DFT results

[r²SCAN] SnBaAs2 in C2/c, monoclinic: calculated density = 5.26 g/cm³, decomposition energy ΔE_d (compound minus competing phases) = -1 meV atom⁻¹, cohesive energy (E_coh) = 3.52 eV atom⁻¹